Computed values

DFT (PBEsol) gives chalcopyrite CuBSe2 (-4.5% biaxial strain in the (001) plane) a strong-absorption onset (α = 10 μm⁻¹) of 2.390 eV, a R at 589 nm of 36.39 %, a 589 nm refractive index of 4.040, an optical extinction coefficient at a wavelength of 589 nm of 0.057, a 193 nm refractive index of 2.607 and an optical extinction coefficient at a wavelength of 193 nm of 2.130. DFT (PBEsol) predicts that LuSiNO2 (Imma, no. 74) (on the lattice of LuTiNO2) has a strong-absorption onset (α = 10 μm⁻¹) of 3.491 eV, a R at 589 nm of 20.16 %, a 589 nm refractive index of 2.630, an optical extinction coefficient at a wavelength of 589 nm of 0.022, a 193 nm refractive index of 2.670 and an optical extinction coefficient at a wavelength of 193 nm of 1.355. HSE06 hybrid DFT predicts that InSeO3F (P-1, no. 2) has a strong-absorption onset (α = 10 μm⁻¹) of 5.806 eV, a R at 589 nm of 8.876 %, a 589 nm refractive index of 1.849, an optical extinction coefficient at a wavelength of 589 nm of 0.000, a 193 nm refractive index of 2.422 and an optical extinction coefficient at a wavelength of 193 nm of 0.506. DD-r2SCANH predicts that MgGaSiN3 (Cc, no. 9) has a strong-absorption onset (α = 10 μm⁻¹) of 6.620 eV, a R at 589 nm of 11.13 %, a 589 nm refractive index of 2.001, an optical extinction coefficient at a wavelength of 589 nm of 0.000, a 193 nm refractive index of 2.461 and an optical extinction coefficient at a wavelength of 193 nm of 0.127. When CO2 (cubic) at ambient pressure is measured, the refractive index is 1.4 (at 589 nm, solid CO2). DSH predicts that carbon dioxide (P4_2/mnm, no. 136) (at 2 GPa) (remark: doubtful: the result may have an error that comes from the set-up or the analysis) has a strong-absorption onset (α = 10 μm⁻¹) of 12.63 eV, a R at 589 nm of 3.613 %, a 589 nm refractive index of 1.469 and a 193 nm refractive index of 1.535. DFT (PBEsol) gives Na2LiPSe4 (I-4) a strong-absorption onset (α = 10 μm⁻¹) of 2.947 eV, a R at 589 nm of 22.58 %, a 589 nm refractive index of 2.808, an optical extinction coefficient at a wavelength of 589 nm of 0.074, a 193 nm refractive index of 1.978 and an optical extinction coefficient at a wavelength of 193 nm of 1.647. r2SCAN meta-GGA gives ilmenite-type ZnGeO3 (R-3) (-1.5% biaxial strain in the (11-20) plane) a strong-absorption onset (α = 10 μm⁻¹) of 4.816 eV, a R at 589 nm of 11.12 %, a 589 nm refractive index of 2.000, an optical extinction coefficient at a wavelength of 589 nm of 0.000, a 193 nm refractive index of 2.284 and an optical extinction coefficient at a wavelength of 193 nm of 0.341. rev-vdW-DF2 gives Bi3GaS3Te3 (Pm, no. 6) (-1.2% biaxial strain in the (001) plane) a strong-absorption onset (α = 10 μm⁻¹) of 1.424 eV, a R at 589 nm of 52.64 %, a 589 nm refractive index of 5.035, an optical extinction coefficient at a wavelength of 589 nm of 2.470, a 193 nm refractive index of 1.141 and an optical extinction coefficient at a wavelength of 193 nm of 1.409.